Simulation summary

| Compound | Symmetry | System | Theory | Remark | Result | measured |
|---|---|---|---|---|---|---|
| gallium nitride (GaN) | - | silicon at the nitrogen position | r2SCAN with HSE06 band edges | the host's gap may be too narrow; this method missed its lab check | (+2/+1) level relative to the valence band maximum 0.73 eV; (+2/+1) level's depth below the conduction band minimum 2.48 eV; (+1/0) level relative to the valence band maximum 1.26 eV; (+1/0) level's depth below the conduction band minimum 1.95 eV; (0/−1) level relative to the valence band maximum 1.83 eV; (0/−1) level's depth below the conduction band minimum 1.39 eV | GaN (P63mc): defect level below the conduction band = 29 meV (for Si, donor, from zero-field 1s-2p transition energy taken as 3/4 of binding energy, magneto-optical 1s-2p+ absorption), defect level below the conduction band = 30.4 meV, or 0.0304 eV (for Si, donor, from 1s-2p transition at zero field, magneto-optical absorption), defect level below the conduction band = 30.2 meV (single crystal, for Si, donor, two-electron PL spectra), defect level below the conduction band = 0.4 eV (for Si, deep trap associated with Si, not the shallow donor), defect level above the valence band = 0.19 eV (for Si, acceptor, N site), defect level above the valence band = 224 meV (for Si, acceptor on N site, low concentration) |
| ferroelectric orthorhombic hafnium oxide | - | carbon at the oxygen position next to an oxygen-site vacancy, in its lowest form at each charge | DFT (r2SCAN) | its two charges lie on unlike sites or axes; not checked against measurements | (0/−2) level relative to the valence band maximum 3.69 eV; pressure coefficient of the energy separation from the VBM up to the (0/-2) level 4 meV/GPa; pressure coefficient of the (0/-2) transition level relative to the conduction band, as depth below the CBM 7 meV/GPa | - |
| t-zirconia | - | argon at an interstitial site | hybrid DFT (HSE06) | a lower state may be missing; the carriers may be the host's own; the host's gap may be too narrow; this method missed its lab check | (+4/+2) level relative to the valence band maximum 1.62 eV; (+4/+2) level's depth below the conduction band minimum 4.11 eV; (+2/0) level relative to the valence band maximum 2.29 eV; (+2/0) level's depth below the conduction band minimum 3.45 eV; (0/−1) level relative to the valence band maximum 5.38 eV; (0/−1) level's depth below the conduction band minimum 0.36 eV | - |
| 3C-silicon carbide | - | aluminum at the carbon position | hybrid DFT (HSE06) | not checked against measurements | (+4/+3) level relative to the valence band maximum 0.33 eV; (+4/+3) level's depth below the conduction band minimum 1.89 eV; (+1/0) level relative to the valence band maximum 1.33 eV; (+1/0) level's depth below the conduction band minimum 0.90 eV; (0/−1) level relative to the valence band maximum 1.79 eV; (0/−1) level's depth below the conduction band minimum 0.44 eV | SiC (3C, F-43m): defect level above the valence band = 200 meV (for Al, acceptor, approximate value, Hall effect); SiC (β, F-43m): defect level above the valence band = 200 meV (for Al, acceptor) |
| beta-silicon nitride | P6$_{3}$/m, hexagonal | osmium at the silicon position, net spin 2 μB at charge +2 and 1 μB at charge +1 | DFT (r2SCAN) | the spin is unsure; one charge would lose its carrier to a band; this method missed its lab check | (+2/+1) level relative to the valence band maximum -0.18 eV; (+2/+1) level's depth below the conduction band minimum 5.17 eV | - |
| gallium phosphide (GaP) | - | manganese at the gallium position, in its lowest form at each charge | DFT (r2SCAN) | not checked against measurements | (0/−1) level relative to the valence band maximum 0.27 eV; pressure coefficient of the energy separation from the VBM up to the (0/-1) level 10 meV/GPa; pressure coefficient of the (0/-1) transition level relative to the conduction band, as depth below the CBM -29 meV/GPa | GaP (F-43m): defect level above the valence band = 400 meV (for Mn, acceptor, Mn3+ (d4)) |
| W adatom on free-standing monolayer 2H-WSe$_{2}$ | - | - | r2SCAN+rVV10 | the same atoms are lower as another defect; such values missed their lab check | (0/−1) level relative to the valence band maximum 1.40 eV; (0/−1) level's depth below the conduction band minimum 0.31 eV; (0/-1) transition level referenced to vacuum -3.95 eV; (−1/−2) level relative to the valence band maximum 2.11 eV; (−1/−2) level's depth below the conduction band minimum -0.40 eV; (-1/-2) transition level referenced to vacuum -3.24 eV | - |
| molybdenite (molybdenum disulfide) | P6$_{3}$/mmc, hexagonal | titanium at the molybdenum position | G₀W₀@r2SCAN + r2SCAN+rVV10 relaxation energies | less sure for a partly filled d or f shell; not converged with the cell's size; not checked against measurements | (−1/−2) level relative to the valence band maximum 0.84 eV | - |